{"formula": "hexagonal Zr2RuSi3", "sg": "P63/mmc", "xc": "HISS", "cell volume per atom [Å³ per atom]": 15.0}
{"formula": "trigonal NiRhF6", "sg": "P-31c", "xc": "DFT (r2SCAN)", "max. atomic spin moment m_s [μB]": 1.789}
{"formula": "rhombohedral GaAl3P3Sb", "sg": "R3m", "xc": "hybrid DFT (HSE06)", "cell length a [Å]": 7.984, "c [Å]": 9.768, "density [g cm⁻³]": 3.375, "average nearest-neighbor distance [Å]": 2.422}
{"formula": "trigonal Au2In2Sn", "sg": "P3m1", "xc": "PET-OMAD-S (machine-learned potential)", "formation energy [eV/atom]": -0.06}
{"formula": "rhombohedral Cd3Pb2Se4Te", "sg": "R3m", "xc": "r²SCAN+rVV10", "formation energy [eV/atom]": -0.53}
{"formula": "orthorhombic Mg3VO4", "sg": "Cmmm", "xc": "revTPSS", "net magnetization [Bohr magnetons per atom]": 0.00}
{"formula": "Zr4SeS5Te2", "sg": "P1", "xc": "DFT-LDA", "remark": "doubtful: it includes the strain energy of another functional's geometry", "formation energy [eV/atom]": -1.50}
{"formula": "cubic K2TiPoO6", "sg": "Fm-3m", "xc": "DFT (r2SCAN)", "G_VRH [GPa]": 105.3, "modulus of elasticity (Hill average) [GPa]": 255.8, "C11 [GPa]": 313.4, "C12 [GPa]": 67.70, "C44 [GPa]": 94.97}